First-principles data

When the band of the antisymmetric Si-O stretch of O bonded to two Si (one mode per cell) at the reacting site after the step SiMe3(NMe2) → SiMe3* + NMe2* on bare α-quartz SiO2(0001), closed by siloxane bridges (1.4 nm² cell) is calculated with DFT-PBEsol (remark: the product may have lower forms), the mean length of the stretching bonds is 1.618 Å.